First-principles data

r2SCAN on HSE06 geometries gives the H–N complex (H_i–N_O) in anatase (titanium dioxide) (charge +1, spin 1/2, about Cs symmetry, nucleus: O with 3 Ti at 1.93 to 1.98 Å, 3.09 Å from the atom with the most spin) (remark: this charge is never the stable one) a ¹⁷O quadrupole coupling constant of 0.81 MHz and a spin density integrated over the atom's Voronoi cell of 0.008 electrons.
r2SCAN on HSE06 geometries gives the vacancy–C complex (VAl–CAl) in α-alumina (charge +1, spin 3/2, about C1 symmetry, nucleus: O with 4 Al at 1.86 to 2.04 Å, 6.26 Å from the atom with the most spin) (remark: a state with opposed spins is lower; the ground state is unsure) a ¹⁷O quadrupole coupling constant of 3.12 MHz and a spin density integrated over the atom's Voronoi cell of 0.140 electrons.
r2SCAN on HSE06 geometries predicts that the H–B complex (H_i–B_Si) in alpha-quartz silica (space group P3221) (charge -1, spin 1/2, about C1 symmetry, nucleus: O with 2 Si at 1.61 Å, 2.43 Å from the atom with the most spin) (remark: this charge is never the stable one) has a ¹⁷O quadrupole coupling constant of -5.21 MHz and a spin density integrated over the atom's Voronoi cell of 0.021 electrons.
DD-PBE0 on HSE06 geometries gives the vacancy–W complex (VGa–WIn) in IGZO (InGaZnO4) (space group P2/m) (Ga and Zn ordered in rows, charge +2, spin 1, on the In site with 6 O at a mean 2.19 Å, about C1 symmetry, nucleus: O with 2 Ga at 1.89 to 2.17 Å and 2 Zn at 1.98 to 1.99 Å, 4.27 Å from the atom with the most spin) (remark: the sign means little, as η is near 1) a ¹⁷O quadrupole coupling constant of 2.83 MHz.
r2SCAN on HSE06 geometries gives the H–N complex (H_i–N_O) in zircon-type hafnium silicate (charge -1, spin 1/2, about C1 symmetry, nucleus: O with 1 Si at 1.61 Å and 2 Hf at 2.18 to 2.19 Å, 2.19 Å from the atom with the most spin) (remark: this charge is never the stable one; the sign means little, as η is near 1) a ¹⁷O quadrupole coupling constant of -2.51 MHz.
r2SCAN on HSE06 geometries predicts that P on O's site in MgO (space group Fm-3m) (charge +2, spin 1/2, about C2 symmetry, nucleus: O with 6 Mg at 1.94 to 2.14 Å, 3.15 Å from the atom with the most spin, mean of 2 alike) (remark: this charge is never the stable one) has a ¹⁷O quadrupole coupling constant of 1.18 MHz and a spin density integrated over the atom's Voronoi cell of -0.002 electrons.
r2SCAN on HSE06 geometries gives Ni on Hf's site in monoclinic HfO2 (space group P21/c) (charge -2, spin 1, about C1 symmetry, nucleus: O with 2 Hf at 2.00 to 2.06 Å and 1 Ni at 2.09 Å, 2.09 Å from the atom with the most spin) a ¹⁷O quadrupole coupling constant of -1.78 MHz and a spin density integrated over the atom's Voronoi cell of 0.043 electrons.
hybrid DFT (HSE06) gives Cr on Ga's site in β-Ga2O3 (space group C2/m) (charge +2, spin 1/2, on the Ga site with 4 O at a mean 1.84 Å, about Cs symmetry, nucleus: O with 1 Cr at 1.71 Å and 2 Ga at 1.92 to 2.13 Å, 1.71 Å from the atom with the most spin, mean of 2 alike) (remark: the sign means little, as η is near 1) a ¹⁷O quadrupole coupling constant of 3.08 MHz and an asymmetry of the EFG tensor of 0.97.
r2SCAN on HSE06 geometries predicts that N on O's site next to a vacancy of Zn in wurtzite ZnO (space group P63mc) (charge +1, spin 1, about C1 symmetry, nucleus: O with 4 Zn at 1.93 to 1.99 Å, 3.38 Å from the atom with the most spin) has a ¹⁷O quadrupole coupling constant of -0.66 MHz and a spin density integrated over the atom's Voronoi cell of 0.016 electrons.
r2SCAN on HSE06 geometries predicts that an interstitial H atom (H_i) in monoclinic zirconia (charge 0, spin 1/2, about C1 symmetry, nucleus: O with 4 Zr at 2.15 to 2.26 Å, 3.88 Å from the atom with the most spin) (remark: this charge is never the stable one) has a ¹⁷O quadrupole coupling constant of -0.54 MHz and a spin density integrated over the atom's Voronoi cell of 0.029 electrons.
r2SCAN on HSE06 geometries gives Ti substituting for Hf (TiHf) in HZO (HfZrO4) (space group Pc) (polar orthorhombic phase, Hf and Zr in alternate (001) planes, charge +2, spin 1, about C1 symmetry, nucleus: O with 1 Ti at 2.08 Å, 1 Hf at 2.14 Å, 1 O at 2.24 Å and 1 Zr at 2.34 Å, 2.59 Å from the atom with the most spin) (remark: a lower, rearranged state exists) a ¹⁷O quadrupole coupling constant of -6.10 MHz and a spin density integrated over the atom's Voronoi cell of 0.519 electrons.